Computed values

Within RPBE//rev-vdW-DF2, the reaction CH3C(C)CH3* → CH3C(C)CH2* + H* on Al-terminated γ-TiAl(110) is found to have an energy barrier for the surface reaction from the adsorbed initial state of 1.19 eV. The (Ti_Si–V_C) defect complex in 4H-SiC (4H polytype, charge +1, spin 1/2, on the hexagonal site of C and the quasi-cubic site of Si, about Cs symmetry, nucleus: C with 4 Si at 1.86 to 1.89 Å, 3.64 Å from the atom with the most spin, mean of 2 alike) was studied in HSE06 hybrid DFT, where its carbon-13 contact hyperfine coupling equals 10.6 MHz, its ¹³C anisotropic hyperfine parameter b (A∥ = a + 2b) equals 2.59 MHz, its N↑ − N↓ in the atom's Voronoi cell equals 0.027 electrons, its site-projected net spin of s character (PAW sphere) equals 0.002 electrons and its N_p↑ − N_p↓ in the atom's PAW sphere equals 0.012 electrons. A Ga atom (bonded to 4 O; 3.90 Å from the defect) at an O vacancy holding one H (charge -1; as H on metal; the missing O was bonded to 1 In, 1 Ga and 1 Zn; nearest metals Zn at 1.9 Å, In at 2.2 Å, Ga at 2.4 Å, Ga at 3.0 Å and Ga at 3.4 Å) in amorphous In-Ga-Zn oxide (In:Ga:Zn = 2:1:1) was studied in r2SCAN meta-GGA (remark: such values missed their lab check; a learned potential made the glass; metals trap two of the electrons, and in HSE06 such forms are almost never as stable as charge +1; includes a lasting rearrangement of the glass), where its ⁷¹Ga C_Q equals 22.0 MHz and its EFG asymmetry parameter η equals 0.83. Within PBEsol (partly with r²SCAN force constants) + T-matrix and Boltzmann transport, Ce_Mg in MgO (space group Fm-3m) (q = +2, n_def = 1 × 10²⁰ cm⁻³, no scattering by free carriers) (remark: the same calculation in r2SCAN missed its lab check on dopants that give free carriers; the defect's scattering is probably a little low) is found to have a κ_lat at 300 K with the defect modeled as a pure force-constant perturbation of 41.0 W/(m·K). Within r2SCAN meta-GGA, the (C_N–V_Al) defect complex in 2H-AlN (q = -2) (remark: such values missed their lab check) is found to have an initial-state N 1s core-level binding-energy shift relative to the perfect crystal, averaged over 3 atoms 2.6 Å from the defect center of -2.18 eV, an initial-state N 1s core-level binding-energy shift relative to the perfect crystal, averaged over 3 atoms 3.8 Å from the defect center of -0.56 eV and a N 1s initial-state CLS (binding-energy scale, perfect-crystal reference) of one atom at a distance of 4.1 Å from the defect centre of -0.98 eV. The etch step (*O)3SiF + HCl(g) + NH3(g) → (*O)2SiClF + *OH + NH3(g) (HCl breaking the Si-O back bond, with NH3 as the proton's relay) on amorphous SiO2 with a surface OH concentration of 4.1 × 10¹⁴ cm⁻² (Si center, neighbors before reaction F (1.58 Å), O (1.60 Å), O (1.61 Å) and O (1.63 Å), scission of the 1.63 Å bond, 1.45 nm² cell) was studied in HSE06-D3(BJ)//r²SCAN+rVV10 (remark: one patch of a glass that a learned potential made; one site of one small amorphous model; the reference surface relaxed to a lower form; the surface is metastable, as it has a lower form), where its calculated energy gap E_g of the thin slab with its surface states prior to the reaction equals 7.35 eV, its pre-reaction highest occupied energy level of the slab with respect to vacuum equals -9.27 eV, its energy of the lowest unoccupied state of the initial slab, referenced to vacuum equals -1.92 eV, its calculated thin-slab band gap including surface states after the reaction step and removal of any gaseous product equals 7.33 eV, its highest occupied energy level of the slab relative to vacuum after the reaction step and removal of any gaseous product equals -9.39 eV and its position of the slab's lowest empty electronic level after the step and loss of any gaseous product (vacuum level set to zero) equals -2.05 eV. Within LDA on r²SCAN+rVV10 geometries, a free-standing (011) film of 8 cation layers cut from polar orthorhombic (Pca21) ZrO2 (polar axis c, with 1 × (O replaced by N on the positive face and O replaced by F on the negative face) per 38 Å² cell) (remark: not checked against measurements; rough, as the bare film leaves this phase) is found to have an energy change from the bare film (per pair of charges put on the faces, taking up HF and NH3 and giving off H2O, negative if favorable) of 1.883 eV. the reaction Rh(acac)(cod)(g) + 25/2 H2(g) → Rh(s) + 2 CO(g) + 11 CH4(g) (acac: acetylacetonate, cod: 1,5-cyclooctadiene) was studied in optB88-vdW//rev-vdW-DF2 (remark: this method missed its lab check, putting depositions too far uphill), where its ΔE_el for the reaction equals -8.07 eV, its ΔG_rxn (200 °C, each gas at 1 bar) equals -7.54 eV, its ΔG_rxn (300 °C, each gas at 1 bar) equals -7.74 eV and its ΔG_rxn (400 °C, each gas at 1 bar) equals -7.89 eV. Within dielectric-dependent range-separated hybrid r²SCAN, Se-substitutional Ge in freestanding ML InSe (remark: such values missed their lab check) is found to have an E(+/0) - E_VBM of 0.77 eV, an E_CBM - E(+/0) of 2.40 eV, a charge-state transition energy E(+1/0) on the absolute vacuum scale of -6.17 eV, an E(0/−) - E_VBM of 2.08 eV, an E_CBM - E(0/−) of 1.10 eV and a charge-state transition energy E(0/-1) on the absolute vacuum scale of -4.87 eV. CH2CHCH* → C2H2* + CH2* over Ni-terminated δ-Ni2Si (100) (b < a < c) was studied in RPBE//rev-vdW-DF2 (remark: not checked against measurements), where its ΔE_rxn (species adsorbed separately) equals 0.64 eV. Within ωB97M-V//ωB97X-D3(BJ), gaseous NbMe5 (name: pentamethylniobium) (remark: not checked against measurements) is found to have a vertical ionization energy of 9.01 eV, an adiabatic ionisation potential (AIP) of 7.84 eV, an EA_v of 0.61 eV, an EA_ad of 0.96 eV and a VDE (anion) of 1.22 eV. Within r2SCAN meta-GGA, a Ga atom (neighbours O at 1.84, 1.87 and 1.91 Å; nearest metal Ga at 3.04 Å; 1.8 Å from the defect) with the most spin in its sphere at an O vacancy (charge +1; the missing O was bonded to 1 In, 2 Ga and 1 Zn; nearest metals Ga at 1.8 Å, In at 1.9 Å, Ga at 2.5 Å, Zn at 2.6 Å and Ga at 3.8 Å) in amorphous mixed oxide of indium, gallium and zinc in the atomic proportions 1:2:1 (remark: not checked against measurements; a learned potential made the glass; this method's Ga and In couplings were 30 to 70% too small in two measured radicals; the isotropic part lacks core polarization; this form is never the stable one in HSE06) is found to have a Ga-69 isotropic HFCC of 1508 MHz, a smallest-magnitude principal component of the ⁶⁹Ga HFC tensor of 1451 MHz, a ⁶⁹Ga hyperfine principal value (intermediate in magnitude) of 1454 MHz and a largest-magnitude principal component of the gallium-69 hyperfine interaction of 1619 MHz. Within RPBE//rev-vdW-DF2, the reaction of adsorbed RuOF4 with adsorbed Si(CH3)3 to form adsorbed RuOF3 and SiF(CH3)3 on Ru(0001) (remark: no saddle, as the path falls straight to the products; further bonds break past the saddle) is found to have a barrier along the proposed path, relative to the separately adsorbed reactants of 0.45 eV. Within rev-vdW-DF2//r²SCAN+rVV10, O2 on the unpassivated (111) face of bixbyite-phase In2O3 (molecular adsorption, coverage 0.56 nm⁻²) (remark: not checked against measurements) is found to have an energy of adsorption, negative when adsorption is favorable of -0.17 eV. the gas-phase dissociative electron attachment e⁻ + GeMe(OH) → Ge(OH) + CH3⁻ was studied in PBE0-D3(BJ)//ωB97X-D3(BJ) (remark: not checked against measurements), where its thermochemical threshold at 0 K equals 2.80 eV. Within B3LYP-D4/C-PCM, the first intermediate in the aqueous cleavage of the Si-N bond of Si(NH2)2-NH in the ring Si(NH2)2NH(SiH2NH) (a cluster model of silicon nitride) by water (3 further explicit waters, in pure water, associative path; at this point: adduct) is found to have a silicon–nitrogen separation along the bond to the leaving group of 1.879 Å, a length of the new Si-O bond of 1.684 Å and an angle between the newly formed bond and the leaving-group bond of 99 degrees. Within r²SCAN ΔSCF on r²SCAN+rVV10 geometries, an O atom (bonded to O, and to Si of the surface; one of 2 alike) of intact adsorbed O3 on Si0.5Ge0.5(100)-(2×1), with one H on each dimer atom (coverage 0.82 per nm²) (remark: not checked against measurements; one random arrangement of the alloy; at best metastable, as a reacted form is lower; a bond of the surface opens) is found to have an O 1s initial-state shift vs O bound to O in gaseous O3 of -1.68 eV. Within PBEsol on HSE06 geometries, interstitial C in diamond cubic Si (space group Fd-3m) (charge -1, spin 1/2, about Cs symmetry, nucleus: Si with 4 Si at 2.32 to 2.36 Å, 3.68 Å from the atom with the most spin, mean of 2 alike) (remark: the isotropic part lacks core polarization) is found to have a Fermi-contact hyperfine coupling a for silicon-29 of -14.7 MHz and a ²⁹Si dipolar hyperfine coupling T (A∥ = a_iso + 2T) of -2.25 MHz. interstitial hydrogen in amorphous indium gallium oxide (In:Ga = 1:1) (q = -1, O–H group with O–In = 2.09, 2.23 Å and H···O = 1.66 Å to the next O) was studied in r2SCAN meta-GGA (remark: a learned potential made the glass; this method's wavenumbers just missed their lab check), where its O-H stretching frequency in the harmonic approximation equals 3347 cm-1, its R_O-H equals 0.980 Å and its Bader atomic charge of H equals 0.59 e. An O atom (bonded to 3 In and 1 Ga; 3.11 Å from the defect) at interstitial H (charge -1; as a hydroxyl; nearest metals In at 2.5 Å, Zn at 2.6 Å, In at 2.7 Å, In at 2.7 Å and In at 3.0 Å) in amorphous mixed oxide of indium, gallium and zinc in the atomic proportions 4:1:1 was studied in r2SCAN meta-GGA (remark: such values missed their lab check; a learned potential made the glass; it may ionize in a larger cell; metals trap two of the electrons, and in HSE06 such forms are almost never as stable as charge +1), where its C_Q(¹⁷O) equals 1.49 MHz and its EFG asymmetry parameter η equals 0.58. The (Ge_Si–V_N) defect complex in β-Si3N4 (N site with 3 Si ligands, mean bond length 1.74 Å, net spin moment 0 μB when the charge is -1 and 1 μB when it is -2, metastable geometry at charge -1) was studied in HSE06 hybrid DFT (remark: such values missed their lab check), where its energy released on relaxing charge state -1 from the equilibrium geometry of charge state -2 to its own equals 1.02 eV, its Huang–Rhys factor in charge state -1, starting from the geometry of charge state -2 equals 21, its energy of the effective phonon mode at charge -1, 1D configuration coordinate for the -1/-2 transition equals 43 meV, its energy released on relaxing charge state -2 from the equilibrium geometry of charge state -1 to its own equals 0.93 eV, its Huang–Rhys factor in charge state -2, starting from the geometry of charge state -1 equals 20 and its energy of the effective phonon mode at charge -2, 1D configuration coordinate for the -1/-2 transition equals 39 meV. A C atom (bonded to 3 H and N; C-N 1.45 Å; one of 2 alike) of intact adsorbed Ti(NMe2)4 on bare NiAl(110) (coverage 1.08 per nm²) was studied in r²SCAN ΔSCF on r²SCAN+rVV10 geometries (remark: its lab check passed, but had no case like this; the hole is probably overscreened in this small cell; a charge-transfer final state, so the main line may lie higher), where its C 1s core-level binding energy relative to E_F (calibrated against one experimental peak) equals 286.44 eV. an isolated pair of neutral P and Ge atoms (lowest electronic state found, classical scattering by the repulsive part of the potential, by centre-of-mass energy) was studied in scalar-relativistic Hartree-Fock (remark: not checked against measurements), where its diffusion cross section at 100 eV equals 3.32 Å², its diffusion cross section at 300 eV equals 1.90 Å², its diffusion cross section at 1000 eV equals 0.978 Å² and its diffusion cross section at 3000 eV equals 0.457 Å². Within r2SCAN meta-GGA, an O atom (neighbours Ga at 1.92 Å (which has 4 O), In at 2.16 Å (4 O), In at 2.37 Å (6 O), Zn at 2.37 Å (4 O); 2.19 Å from the defect) at an O vacancy (charge +2; the missing O was bonded to 1 In and 2 Ga; nearest metals Ga at 1.9 Å, Ga at 2.0 Å, In at 2.6 Å, In at 3.0 Å and Zn at 3.5 Å) in InGaZnO4 in a low-density amorphous state at 5.24 g/cm³ (remark: not checked against measurements; a learned potential made the glass; without the cell's charged background, about 0.2 eV higher per unit of positive charge; with the core hole its sign may differ) is found to have an initial-state chemical shift of the O 1s binding energy from its mean in the defect-free film of 0.83 eV and a change in the atom's initial-state O 1s binding energy on introducing the defect of 1.24 eV. Within PBEsol with a finer k-mesh on r²SCAN+rVV10 geometries, WZ Al0.67Sc0.33N(0001) between B-terminated TiB2(0001) plates with no voltage across them (thickness 8 cation layers, zigzag-chain ordering of the minority cation, TiB2 in the AlB2 structure strained to the film's in-plane lattice, single domain, abrupt interfaces) (remark: the same calculation in r2SCAN+rVV10 missed its lab check; the electrode is strained by up to 6.8%; an electrode reconstructed; includes any change in the interface's bonding) is found to have a ferroelectric modulation of the electron barrier height (polarisation away from minus towards the electrode) of -1.30 eV. Within r²SCAN-D4//PBE0-D3(BJ), the gas-phase reaction Ti(OMe)4(C2H4) → Ti(OMe)4 + C2H4 (remark: not checked against measurements; a ligand is only loosely held) is found to have a BDE_298 of 8.9 kJ mol⁻¹. the gas-phase dissociative electron attachment e⁻ + Ru(CO)(PMe3) → Ru(CO)⁻ + PMe3 was studied in r²SCAN-D4//ωB97X-D3(BJ) (remark: not checked against measurements; a ground state's spin is unsure), where its thermochemical threshold at 0 K equals 0.74 eV. Within DFT (PBEsol), Ba3CrN3 (space group P63/m) (r2SCAN structure) (remark: the structure isn't fully relaxed) is found to have an a-axis ρ₀λ figure of merit in the constant-mean-free-path approximation of 1190 ×10⁻¹⁶ Ω m², a ρλ along the c axis at constant λ of 40.1 ×10⁻¹⁶ Ω m² and a resistivity scaling figure of merit ρλ (constant-λ approximation, from orientation-averaged σ) of 113 ×10⁻¹⁶ Ω m². The reaction Mo(MeCp)(CO)2(NO) → O* + C8H7MoNO2* (Mo(MeCp)(CO)2(NO) = dicarbonyl(methylcyclopentadienyl)(nitrosyl)molybdenum) at a full inhibitor layer of butanethiol (bound by BuSH → C4H9* + S* + ½ H2; 2.7 per nm²) on clean tungsten (110) surface (A = 1.48 nm², P = 10 Pa) was studied in transition-state theory on rev-vdW-DF2//r²SCAN+rVV10 (remark: not checked against measurements; from a constrained structure, not a true saddle; its electronic state is in doubt; the inhibitors move aside, over an unknown barrier; the top may be a constrained point on the way into the layer; with estimated vibrations), where its base-10 logarithm of the per-site net rate in s⁻¹ at 150 °C, assuming no competing reactions equals -5.6, its base-10 logarithm of the per-site net rate in s⁻¹ at 250 °C, assuming no competing reactions equals -4.9 and its base-10 logarithm of the per-site net rate in s⁻¹ at 350 °C, assuming no competing reactions equals -4.4. Within rev-vdW-DF2, MoHI3 adsorbed on the Mo (110) facet (remark: some starts fell apart, so it may be short-lived) is found to have a shortest molybdenum-molybdenum bond from adsorbate to surface of 2.52 Å, a shortest H–Mo bond length between adsorbate and surface of 1.91 Å, a shortest I–Mo bond length between adsorbate and surface of 2.83 Å, a Mo–H bond length in the adsorbate of 1.86 Å and a maximum Mo–I bond distance in the adsorbate of 3.03 Å. the gas-phase reaction As(vinyl)Cl2 → AsCl2 + vinyl was studied in CCSD(T)//PBE0-D3(BJ) (remark: not checked against measurements), where its BDE_298 equals 294.3 kJ mol⁻¹. the reaction VI3(g) → VI2(g) + I(g) was studied in B2GP-PLYP-D3(BJ)//ωB97X-D3(BJ) (remark: not checked against measurements; an electronic state is unsure), where its bond dissociation energy at 0 K equals 2.12 eV.